Calculated properties

With r2SCAN+rVV10, we obtain for the reaction Ru(tmm)(CO)3 → Ru(tmm)(CO)2* + CO* (Ru(tmm)(CO)3 = tricarbonyl(trimethylenemethane)ruthenium) at a full inhibitor layer of 1,3-diisopropylimidazol-2-ylidene (bound by IiPr → C9H15N2* + ½ H2; 1.7 per nm²) on bare TiN(100) (1.78 nm² cell) (remark: not checked against measurements; its electronic state is in doubt) a reaction energy from the separated reactants to the adsorbed products of -0.04 eV. Calculations on the reaction O-[C10H23Si]* + MoO2Cl2 → O-MoOCl2(O[C10H23Si])* at a full inhibitor layer of (dimethylamino)dimethyl(octyl)silane (bound by SiMe2(nOct)(NMe2) + H* → SiC10H23* + C2H7N; 2.8 per nm²), less one molecule per cell, on amorphous SiO2 with 4.1 OH/nm² (cell footprint 1.45 nm²) with r2SCAN+rVV10 (remark: one patch of a glass that a learned potential made; the reference layer relaxed to a lower form; the slab has a lower form) yield a shorter of the two Si-O distances involved in the reaction at the transition state of 1.92 Å, a max of the two reacting Si-O distances at the TS of 2.17 Å and a length of the reacting Mo–O bond in the transition-state structure of 2.28 Å. With transition-state theory on optB88-vdW//r2SCAN+rVV10, we obtain for the reaction MoO2Cl2 → MoO2Cl* + Cl* at a full inhibitor layer of (dimethylamino)trimethylsilane (bound by SiMe3(NMe2) + H* → SiC3H9* + C2H7N; 3.1 per nm²) on OH-terminated monoclinic HfO2(-111) (2.3 terminal and 2.3 bridging OH nm⁻²) (surface cell area 1.31 nm², p = 10 Pa) (remark: not checked against measurements; from a constrained structure, not a true saddle; in the adsorbed product the ligand only bridges to the surface; the top may be a constrained point on the way into the layer; the top of the way in, as none of the reaction's own was located; with estimated vibrations) a log10(k_−1/s⁻¹) for the reverse step at 400 °C of 6.1.